Calculations on a (110) surface slab of ZnNi$_{2}$Mo (ca. 7 Å thick) with BEEF-vdW yield a N(E) within ~0.2 eV of E$_{F}$ of 0.716 states/eV per atom.
With HSE06, we obtain for In$_\text{Sn}$ in SnIrLa (P31m, no. 157) (on 1 of 9 sublattice sites) a N(E) within ~0.4 eV of E$_{F}$ of 0.474 states/eV per atom.